monoclinic InAgSr$_{4}$ in P2$_{1}$/m
functional: r²SCAN
worst-axis resistivity scaling figure of merit ρ$_{0}$ × λ: 52.2 ×10⁻¹⁶ Ω m²

KHg2MnCl8 in P-1
functional: r2SCAN+U+rVV10
modulus of the Mn atomic spin moment with SO coupling: 3.74 μ_B

Ti3C2 MXene in P63/mmc
functional: r²SCAN
real part of the relative permittivity at 633 nm: 1.4
imaginary part of the relative permittivity at 633 nm: 19

monoclinic OsSi$_{2}$ in C2/m
functional: r²SCAN
ΔE$_{f}$: -0.4 eV atom⁻¹
expt.: OsSi2 (Cmce): formation enthalpy -24.6 kcal/mol (298 K)

monoclinic Nb$_{4}$TiSr$_{3}$O$_{15}$ in Pc
functional: r2SCAN shifted to the HSE06 gap
static index of refraction (electronic only): 2.14
electronic dielectric constant: 4.59
real refractive index (589 nm): 2.21
long-wavelength refractive-index anisotropy: 0.073
birefringence at 589 nm: 0.089
Abbe coefficient: 23

Hg2Mo2O7 in P-1
functional: r2SCAN shifted to the HSE06 gap
static index of refraction (electronic only): 2.39
electronic dielectric constant: 5.72
real refractive index (589 nm): 2.53
long-wavelength refractive-index anisotropy: 0.421
birefringence at 589 nm: 0.527
Abbe coefficient: 12

orthorhombic InSr$_{2}$ in Pnma
functional: r²SCAN
ΔE$_{f}$: -0.4 eV atom⁻¹

monoclinic Sr$_{2}$GeS$_{4}$ in P2$_{1}$/m
functional: GW (G0W0@r2SCAN)
theoretical direct band gap: 4.20 eV
Z$_{VBM}$: 0.78
Z factor at the conduction band edge: 0.81
theoretical E$_{g}$ (with SOC): 4.17 eV
theoretical lowest direct bandgap including spin-orbit interaction: 4.20 eV

monoclinic Ga$_{2}$InAu$_{8}$ in C2/m
functional: r²SCAN
mean atomic volume: 18 Å^3/atom

MgAg7Zn5 in Imm2
functional: r²SCAN
average Bader charge of Mg: 1.57 e
average Bader charge of Ag: -0.32 e
average Bader charge of Zn: 0.13 e

orthorhombic PtRuCrMo in Pmmm
functional: r²SCAN
Mo 4d PDOS per atom integrated over occupied states: 5.2
Mo 4d-band center vs. E$_{F}$ (occupied states): -2.91 eV
Cr 3d PDOS per atom integrated over occupied states: 5.0
Cr 3d-band center vs. E$_{F}$ (occupied states): -2.07 eV
Ru 4d PDOS per atom integrated over occupied states: 7.3
Ru 4d-band center vs. E$_{F}$ (occupied states): -2.77 eV

Ba2EuCu3O7 in Pmmm
functional: r²SCAN
normalized volume derivative of the magnetic moment, (V/M)(dM/dV): 0.16
incompressibility K: 120 GPa

orthorhombic Al$_{8}$Ir$_{2}$V in Immm
functional: r²SCAN
average imaginary part of the interband relative permittivity (800–2500 nm): 17

trigonal NbKRbF$_{6}$ in P$\bar{3}$1c
functional: HSE06
theoretical direct band gap: 2.47 eV

orthorhombic PbB$_{4}$O$_{7}$ in Pmn2$_{1}$
functional: r²SCAN
electron mass parallel to the c-axis: 0.64 m₀
electron effective mass along a: 0.67 m₀
effective mass of electrons along the crystallographic b axis: 0.68 m₀

cubic Ni$_{4}$Cu$_{3}$CaO$_{12}$ in Im$\bar{3}$
functional: r2SCAN+U
σ$_{abs}$/V for a small spherical nanoparticle in water at λ = 400–700 nm: 21 μm²/μm³
σ$_{abs}$/V for a small spherical nanoparticle in water at λ = 700–1350 nm: 11 μm²/μm³